Calculated properties

* Y₃Co₇Cu₂ (R3̄m), keeping the Y₃Co₇Pt₂ lattice: r²SCAN magnetic moment 0.74 μB per atom
* PtPd₃Ni₄ (I4/mmm): PBEsol magnetic moment 0.53 μB per atom